First-principles data

1. adsorbate-free (100) surface of Si0.5Ge0.5 with p(2×2)-ordered tilted dimers, C atom (bonded to 2 H and 2 C; one of 2 alike) of intact adsorbed Ru(EtCp)2, adsorbate coverage of 0.82 per nm²: HSE06 ΔSCF on r2SCAN+rVV10 geometries (remark: not checked against measurements; one random arrangement of the alloy; partly dissociated, with a bond stretched by over 18%) core-level C 1s binding-energy shift (relative to C bonded to 2 H and 2 C in gaseous Ru(EtCp)2) -0.40 eV
2. clean (0001) surface of β-Si3N4, C atom (bonded to H, 2 C and Ru; one of 7 alike) of intact adsorbed RuCp2, adsorbate coverage of 0.67 per nm²: r2SCAN ΔSCF on r2SCAN+rVV10 geometries (remark: not checked against measurements; the surface is metastable, as it has a lower form; partly dissociated, with a bond stretched by over 18%) core-level C 1s binding-energy shift (relative to C bonded to H, 2 C and Ru in gaseous RuCp2) 0.75 eV, initial-state part of the C 1s shift (relative to C bonded to H, 2 C and Ru in gaseous RuCp2) 1.92 eV, final-state (screening) part of the C 1s shift (relative to C bonded to H, 2 C and Ru in gaseous RuCp2) -1.17 eV
3. distorted, bare (100) slab of cubic TaN, C atom (bonded to N and 2 C; one of 2 alike) of intact adsorbed benzotriazole, adsorbate coverage of 0.65 per nm²: RPBE ΔSCF on r2SCAN+rVV10 geometries (remark: not checked against measurements; the thin slab distorts; the surface is metastable, as it has a lower form; the slab is probably too thin, so it may be 0.4 eV off) core-level C 1s binding-energy shift (relative to C bonded to N and 2 C in gaseous benzotriazole, a mean over 2 such atoms, after adding the adsorbate-free surface's work function) -2.43 eV
4. clean Pt(111), C atom (in C4H10AlO; bonded to 3 H and Al) of the adsorbed product of the step AlMe2(OiPr) → AlMe(OiPr)* + Me*, adsorbate coverage of 0.94 per nm²: RPBE ΔSCF on r2SCAN+rVV10 geometries (remark: not checked against measurements; the program warned about the relaxation's electronic state; the product may have lower forms) C 1s CLS (reference: C bonded to 3 H and Al in gas-phase Al(CH3)2(OiPr), work function φ of the adsorbate-free surface added) -1.02 eV
5. SnO2(110) (rutile), hydroxylated, with 4.7 terminal OH/nm² and 4.7 bridging OH/nm², C atom (in C2H5Zn; bonded to 3 H and C) of the adsorbed product of the step O-H* + ZnEt2 → O-ZnEt* + C2H6, adsorbate coverage of 0.78 per nm²: r2SCAN ΔSCF on r2SCAN+rVV10 geometries (remark: not checked against measurements; the product may have lower forms) C 1s BE shift relative to C bonded to 3 H and C in isolated gas-phase DEZ -0.91 eV, initial-state part of the C 1s shift (relative to C bonded to 3 H and C in gaseous ZnEt2) 0.11 eV, final-state contribution to the C 1s core-level binding-energy shift relative to C bonded to 3 H and C in gas-phase ZnEt2 -1.02 eV
6. aminated m-HfO2(001) with 3.8 bridging NH2/nm² and 3.8 bridging OH/nm², C atom (in C5HF6O2; bonded to 3 F and C; one of 2 alike) of reacted hexafluoroacetylacetone (enol) (split into C5HF6O2 (on Hf) and H (on O)), adsorbate coverage of 0.95 per nm²: r2SCAN ΔSCF on r2SCAN+rVV10 geometries (remark: not checked against measurements; the surface is metastable, as it has a lower form; other products may be lower; less sure, as electrons probably drifted into a level that the hole pulls down) C 1s core-level shift relative to C bonded to 3 F and C in gas-phase Hhfac, averaged over 2 such atoms -2.15 eV, final-state (screening) part of the C 1s shift (relative to C bonded to 3 F and C in gaseous Hhfac, a mean over 2 such atoms) -0.98 eV
7. clean (100)-oriented TiN surface, C atom (in CH3Al; bonded to 3 H and Al, and to Ti of the surface) of the adsorbed product of the step AlMe2* → AlMe* + Me* (earlier: AlMe3 monomer dissociates at its bond to Me), adsorbate coverage of 0.86 per nm²: r2SCAN ΔSCF on r2SCAN+rVV10 geometries (remark: not checked against measurements; the program warned about the relaxation's electronic state; the product may have lower forms) C 1s CLS (reference: C bonded to 3 H and Al in TMAl gas, WF of the adsorbate-free surface added) -2.80 eV, initial-state part of the C 1s shift (relative to C bonded to 3 H and Al in gaseous AlMe3, after adding the adsorbate-free surface's work function) -0.10 eV, final-state (screening) part of the C 1s shift (relative to C bonded to 3 H and Al in gaseous AlMe3, after adding the adsorbate-free surface's work function) -2.70 eV
8. α-cristobalite SiO2(101) surface with 4.9 single silanol groups per nm², C atom (in C7H17HfN2O2; bonded to 3 H and N; one of 2 alike) of the adsorbed product of the step O-Hf(NEtMe)3* + HCOOH → O-Hf(NEtMe)2(O2CH)* + HNEtMe (earlier: Hf(NEtMe)4 binds at O-H and loses NEtMe as HNEtMe), adsorbate coverage of 0.61 per nm²: HSE06 ΔSCF on r2SCAN+rVV10 geometries (remark: not checked against measurements; the product may have lower forms) core-level C 1s binding-energy shift relative to C bonded to 3 H and N in gaseous Hf(NEtMe)4, a mean over 4 such atoms 0.01 eV
9. hydroxylated m-ZrO2(-111) slab with 4.5 bridge-bonded OH per nm² of surface, C atom (bonded to 3 H and C) of intact adsorbed BuPO3H2, adsorbate coverage of 0.75 per nm²: HSE06 ΔSCF on r2SCAN+rVV10 geometries (remark: not checked against measurements; at best metastable, as a reacted form is lower) core-level C 1s binding-energy shift (relative to C bonded to 3 H and C in gaseous BuPO3H2) -0.48 eV
10. h-BN (space group P63/mmc), C on B's site next to a vacancy of B, at the measured lattice, charge -2, atom: C with 3 N at 1.28 to 1.43 Å, part of the defect: PBEsol ΔSCF on r2SCAN geometries (remark: such values missed their lab check; less sure, as charge may have moved towards the hole) C 1s BE shift referenced to the carbon-on-nitrogen defect with charge -1 5.95 eV
11. GaN(10-10) fully covered with Ga-NH2 and N-H groups (one NH2 per top Ga, one H per top N), C atom (in C6H6N; bonded to H and 2 C; one of 5 alike) of the adsorbed product of the step NH2* + aniline → NHPh* + NH3, adsorbate coverage of 1.01 per nm²: PBEsol ΔSCF on r2SCAN+rVV10 geometries (remark: not checked against measurements; the product may have lower forms) core-level C 1s binding-energy shift (relative to C bonded to H and 2 C in gaseous aniline, C-C 1.39 to 1.40 Å) -1.73 eV
12. clean Mo(110), C atom (in C14H20HfO; bonded to 3 H and Hf, and to 2 Mo of the surface) of reacted Hf(MeCp)2Me(OMe) (rearranged), adsorbate coverage of 0.65 per nm²: r2SCAN ΔSCF on r2SCAN+rVV10 geometries (remark: not checked against measurements; other products may be lower) core-level C 1s binding-energy shift (relative to C bonded to 3 H and Hf in gaseous Hf(MeCp)2Me(OMe), after adding the adsorbate-free surface's work function) 0.35 eV, initial-state part of the C 1s shift (relative to C bonded to 3 H and Hf in gaseous Hf(MeCp)2Me(OMe), after adding the adsorbate-free surface's work function) 2.95 eV, final-state (screening) part of the C 1s shift (relative to C bonded to 3 H and Hf in gaseous Hf(MeCp)2Me(OMe), after adding the adsorbate-free surface's work function) -2.60 eV
13. a-InGaZnO4 (6.9 OH/nm²), C atom (in C4H12N2Zr; bonded to 3 H and N; one of 4 alike) of the adsorbed product of the step O-H* + O-Zr(NMe2)3* → (O)2Zr(NMe2)2* + HNMe2 (earlier: Zr(NMe2)4 binds at O-H and loses NMe2 as HNMe2), adsorbate coverage of 0.86 per nm²: HSE06 ΔSCF on r2SCAN+rVV10 geometries (remark: not checked against measurements; one small patch, and a learned potential made the glass; the surface is metastable, as it has a lower form; the product may have lower forms) ΔEB C 1s relative to Zr(NMe2)4 in the gas phase, C with 3 H and N neighbours, averaged over 8 atoms -0.79 eV
14. Si(100)-(2×1), with one H on each dimer atom, C atom (in C7H9Mn; bonded to H, 2 C and Mn; one of 4 alike) of the adsorbed product of the step Si-H* + Mn(EtCp)2 → Si-Mn(EtCp)* + EtCpH, coverage 0.85 per nm²: r2SCAN ΔSCF on r2SCAN+rVV10 geometries (remark: not checked against measurements; the free molecule's spin state is unsure; the product may have lower forms) ΔEB(C 1s) relative to C bound to 4 H in CH4(g) -1.39 eV, C 1s binding-energy shift excluding final-state relaxation, relative to C coordinated to 4 H in gaseous CH4 1.48 eV, screening term in ΔEB(C 1s) relative to C bound to 4 H in CH4(g) -2.87 eV
15. clean Ir(111), C atom (in C2H6Al; bonded to 3 H and Al, and to Ir of the surface) of the adsorbed product of the step AlHMe2 → AlMe2* + H*, adsorbate coverage of 0.98 per nm²: r2SCAN ΔSCF on r2SCAN+rVV10 geometries (remark: not checked against measurements; the product may have lower forms) core-level C 1s binding-energy shift (relative to C bonded to 3 H and Al in gaseous AlHMe2, after adding the adsorbate-free surface's work function) -0.50 eV, initial-state part of the C 1s shift (relative to C bonded to 3 H and Al in gaseous AlHMe2, after adding the adsorbate-free surface's work function) 2.48 eV, final-state (screening) part of the C 1s shift (relative to C bonded to 3 H and Al in gaseous AlHMe2, after adding the adsorbate-free surface's work function) -2.98 eV
16. bare Pd(111), C atom (in C6H18N3Ti; bonded to 3 H and N; one of 6 alike) of the adsorbed product of the step Ti(NMe2)4 → Ti(NMe2)3* + NMe2*, coverage 0.95 per nm²: RPBE ΔSCF on r2SCAN+rVV10 geometries (remark: not checked against measurements; the product may have lower forms) core-level C 1s binding-energy shift (relative to C bonded to 3 H and N in gaseous Ti(NMe2)4, a mean over 8 such atoms, after adding the adsorbate-free surface's work function) -0.44 eV